Computed values

Calculations on Ti2LaBaN5 (#123) ([001] axis strained uniaxially by +1%) with PET-OMat-S (machine-learned potential) yield a V/N of 14.5 Å³/atom.